At the r2SCAN on HSE06 geometries level, a substitutional Te dopant in silicon-I (charge +1, spin 1/2, about Td symmetry, nucleus: Te with 4 Si at 2.64 to 2.65 Å, part of the defect, 2.64 Å from the atom with the most spin) (remark: probably depends on the cell's size; sensitive to the k-mesh; the isotropic part lacks core polarization; in a test radical the isotropic part was over 25% off the all-electron value) shows an isotropic ¹²⁵Te hyperfine coupling a of -3434 MHz and an axial ¹²⁵Te hyperfine coupling b (A∥ = a + 2b) of 0.00 MHz.